First-principles data

When the dissociation step *SiICH3 → *CH3 + *SiI on the (110) facet of Mo is calculated with harmonic transition-state theory on optB88-vdW//rev-vdW-DF2 (remark: the same calculation in rev-vdW-DF2 missed its lab check on barriers; only an estimate, as no saddle converged; a reactant or product has no intact minimum), the log10 of the reverse rate constant in s⁻¹ at 300 °C, per site at unit coverages is 2.4.
We ran harmonic transition-state theory on rev-vdW-DF2 on the reaction hfac* + HI* → Hhfac* + I* on Ru(0001) (Hhfac: hexafluoroacetylacetone (enol), hfac: hexafluoroacetylacetonate) (remark: this method missed its lab check on barriers) and found that its log10 of the reverse rate constant in s⁻¹ at 300 °C, per site at unit coverages is -1.6.
We ran harmonic transition-state theory on r²SCAN+rVV10//rev-vdW-DF2 on the reaction SiBr* → Br* + Si* on Si-terminated hexagonal MoSi2(10-11) (remark: the same calculation in rev-vdW-DF2 missed its lab check on barriers; the surface itself rearranges) and found that its log10 of the reverse rate constant in s⁻¹ at 300 °C, per site at unit coverages is 3.6.